| Crystal | Space group | System | Theory | Remark | Result |
|---|---|---|---|---|---|
| ordered Al0.5Ga0.5N | P-4m2, no. 115 | - | LDA | - | theoretical bandgap 2.9 eV |
| ordered AlP0.5Sb0.5 | R3m, no. 160 | at 2 GPa | r2SCAN | - | ΔV/V0 -2.724 % |
| PtCo2Si2 | P4/mbm | - | WC | doubtful: it includes the strain energy of another functional's geometry | formation energy -0.5 eV atom⁻¹ |
| ZnCd4SSe4 | Imm2 | - | PBEsol | - | electron effective mass m* 0.07 mₑ |